Simulation summary

Sr2TiNbO5S [#99] was studied in r2SCAN, where its width of the clear window above the lowest plasmon equals 1.71 eV, its width of the hyperbolic range of photon energy equals 0.00 eV, its chroma C* equals 13, its lightness L* equals 36, its redness a* equals 2 and its yellowness b* equals -13. Within r²SCAN+rVV10, CaCuSb2 (calcium copper antimonide) [#129] is found to have a width of the clear window above the lowest plasmon of 0.00 eV, a width of the hyperbolic range of photon energy of 0.00 eV, a chroma C* of 30, a lightness L* of 74, a redness a* of 7 and a yellowness b* of 29. InBN [#29] was studied in r²SCAN+rVV10, where its width of the clear window above the lowest plasmon equals 0.00 eV, its width of the hyperbolic range of photon energy equals 3.06 eV, its chroma C* equals 1, its lightness L* equals 84, its redness a* equals 0.00 and its yellowness b* equals 1. CsSe [P63/m] was studied in r2SCAN, where its width of the clear window above the lowest plasmon equals 1.26 eV, its width of the hyperbolic range of photon energy equals 1.31 eV, its chroma C* equals 9, its lightness L* equals 36, its redness a* equals 0.00 and its yellowness b* equals -9. Sr3Hg2 intermetallic [#127] was studied in r2SCAN, where its width of the clear window above the lowest plasmon equals 0.00 eV, its width of the hyperbolic range of photon energy equals 0.00 eV, its chroma C* equals 6, its lightness L* equals 87, its redness a* equals 2 and its yellowness b* equals -5. Within r²SCAN+rVV10, CaPtN (calcium platinum nitride) [#123] is found to have a width of the clear window above the lowest plasmon of 0.00 eV, a width of the hyperbolic range of photon energy of 1.75 eV, a chroma C* of 2, a lightness L* of 78, a redness a* of -1 and a yellowness b* of -2. HfTa12O29 (hafnium tantalum oxide) [#119] was studied in r2SCAN, where its width of the clear window above the lowest plasmon equals 1.99 eV, its width of the hyperbolic range of photon energy equals 1.35 eV, its chroma C* equals 20, its lightness L* equals 37, its redness a* equals 20 and its yellowness b* equals 0.00. Lu2YS4 (lutetium yttrium sulfide) [#65] was studied in r2SCAN, where its width of the clear window above the lowest plasmon equals 1.57 eV, its width of the hyperbolic range of photon energy equals 0.22 eV, its chroma C* equals 14, its lightness L* equals 39, its redness a* equals -3 and its yellowness b* equals -13. Within r²SCAN+rVV10, KTa2O5 [Cmmm] is found to have a width of the clear window above the lowest plasmon of 2.08 eV, a width of the hyperbolic range of photon energy of 0.87 eV, a chroma C* of 41, a lightness L* of 54, a redness a* of 19 and a yellowness b* of 37. Within r²SCAN+rVV10, NaYI3 [P6322] is found to have a width of the clear window above the lowest plasmon of 2.93 eV, a width of the hyperbolic range of photon energy of 1.13 eV, a chroma C* of 3, a lightness L* of 37, a redness a* of 0.00 and a yellowness b* of -3. Li2Sb (lithium antimonide) [#59] was studied in r2SCAN, where its width of the clear window above the lowest plasmon equals 0.00 eV, its width of the hyperbolic range of photon energy equals 2.15 eV, its chroma C* equals 20, its lightness L* equals 73, its redness a* equals -6 and its yellowness b* equals 19. Within r²SCAN+rVV10, Na2Ca2Ta3O10 (sodium calcium tantalum oxide) [#139] is found to have a width of the clear window above the lowest plasmon of 3.39 eV, a width of the hyperbolic range of photon energy of 1.24 eV, a chroma C* of 7, a lightness L* of 30, a redness a* of -3 and a yellowness b* of -6. Within r2SCAN, CaNi2As2 (calcium nickel arsenide) [#139] is found to have a width of the clear window above the lowest plasmon of 0.00 eV, a width of the hyperbolic range of photon energy of 0.00 eV, a chroma C* of 15, a lightness L* of 76, a redness a* of -8 and a yellowness b* of 13. K3H2 (potassium hydride) [#164] was studied in r2SCAN, where its width of the clear window above the lowest plasmon equals 2.18 eV, its width of the hyperbolic range of photon energy equals 1.21 eV, its chroma C* equals 11, its lightness L* equals 50, its redness a* equals -5 and its yellowness b* equals -10. Within r2SCAN, RbPt2B2 (rubidium platinum boride) [#12] is found to have a width of the clear window above the lowest plasmon of 1.24 eV, a width of the hyperbolic range of photon energy of 0.93 eV, a chroma C* of 9, a lightness L* of 51, a redness a* of -1 and a yellowness b* of -9. RbAuC4 (rubidium gold carbide) [#69] was studied in r²SCAN+rVV10, where its width of the clear window above the lowest plasmon equals 0.39 eV, its width of the hyperbolic range of photon energy equals 0.85 eV, its chroma C* equals 12, its lightness L* equals 54, its redness a* equals -11 and its yellowness b* equals -4. Within r²SCAN+rVV10, ScCBr [#12] is found to have a width of the clear window above the lowest plasmon of 0.00 eV, a width of the hyperbolic range of photon energy of 1.77 eV, a chroma C* of 13, a lightness L* of 62, a redness a* of -4 and a yellowness b* of 12. Within r2SCAN, PdAu2Al6 intermetallic [#71] is found to have a width of the clear window above the lowest plasmon of 0.00 eV, a width of the hyperbolic range of photon energy of 0.00 eV, a chroma C* of 51, a lightness L* of 84, a redness a* of 14 and a yellowness b* of 49. Within r2SCAN, Li2NiSb [F-43m] is found to have a width of the clear window above the lowest plasmon of 0.00 eV, a width of the hyperbolic range of photon energy of 0.00 eV, a chroma C* of 40, a lightness L* of 45, a redness a* of 28 and a yellowness b* of -28. Within r2SCAN, RaNbO3 [Pm-3m] is found to have a width of the clear window above the lowest plasmon of 2.51 eV, a width of the hyperbolic range of photon energy of 0.00 eV, a chroma C* of 76, a lightness L* of 43, a redness a* of 70 and a yellowness b* of 30. Within r²SCAN+rVV10, Na4PtH4 (sodium platinum hydride) [#87] is found to have a width of the clear window above the lowest plasmon of 0.58 eV, a width of the hyperbolic range of photon energy of 0.00 eV, a chroma C* of 2, a lightness L* of 69, a redness a* of 1 and a yellowness b* of -1. Within r2SCAN, AgO (silver oxide) [#127] is found to have a width of the clear window above the lowest plasmon of 0.00 eV, a width of the hyperbolic range of photon energy of 0.11 eV, a chroma C* of 18, a lightness L* of 60, a redness a* of -8 and a yellowness b* of -16. Within r2SCAN, TaMoSe2S2 [P-6m2] is found to have a width of the clear window above the lowest plasmon of 0.10 eV, a width of the hyperbolic range of photon energy of 0.32 eV, a chroma C* of 5, a lightness L* of 66, a redness a* of -4 and a yellowness b* of -3. Within r2SCAN, ScTiN2 (scandium titanium nitride) [#166] is found to have a width of the clear window above the lowest plasmon of 0.00 eV, a width of the hyperbolic range of photon energy of 0.38 eV, a chroma C* of 29, a lightness L* of 57, a redness a* of 23 and a yellowness b* of 17. Within r2SCAN, CaThSe2 [R-3m] is found to have a width of the clear window above the lowest plasmon of 0.00 eV, a width of the hyperbolic range of photon energy of 0.27 eV, a chroma C* of 11, a lightness L* of 53, a redness a* of 10 and a yellowness b* of -6. O3-type NaTiS2 was studied in r2SCAN, where its width of the clear window above the lowest plasmon equals 0.81 eV, its width of the hyperbolic range of photon energy equals 0.62 eV, its chroma C* equals 8, its lightness L* equals 52, its redness a* equals -3 and its yellowness b* equals -8. KScCl3 (potassium scandium chloride) [#194] was studied in r²SCAN+rVV10, where its width of the clear window above the lowest plasmon equals 3.98 eV, its width of the hyperbolic range of photon energy equals 1.43 eV, its chroma C* equals 24, its lightness L* equals 36, its redness a* equals 20 and its yellowness b* equals 13. Within r2SCAN, SrMgBiSb [P4/nmm] is found to have a width of the clear window above the lowest plasmon of 0.00 eV, a width of the hyperbolic range of photon energy of 1.41 eV, a chroma C* of 15, a lightness L* of 57, a redness a* of 1 and a yellowness b* of -15. K4HCl2 [#166] was studied in r2SCAN, where its width of the clear window above the lowest plasmon equals 3.35 eV, its width of the hyperbolic range of photon energy equals 1.17 eV, its chroma C* equals 26, its lightness L* equals 45, its redness a* equals -26 and its yellowness b* equals -1. Within r2SCAN, NaSrSbI2 [#129] is found to have a width of the clear window above the lowest plasmon of 0.61 eV, a width of the hyperbolic range of photon energy of 1.86 eV, a chroma C* of 49, a lightness L* of 58, a redness a* of 32 and a yellowness b* of 38. LiCu3S8 (lithium copper sulfide) [#148] was studied in r2SCAN, where its width of the clear window above the lowest plasmon equals 0.00 eV, its width of the hyperbolic range of photon energy equals 0.00 eV, its chroma C* equals 29, its lightness L* equals 38, its redness a* equals 18 and its yellowness b* equals -22. Ba2BiSnO6 (barium bismuth tin oxide) [#225] was studied in r2SCAN, where its width of the clear window above the lowest plasmon equals 1.66 eV, its width of the hyperbolic range of photon energy equals 0.00 eV, its chroma C* equals 6, its lightness L* equals 40, its redness a* equals 0.00 and its yellowness b* equals -6.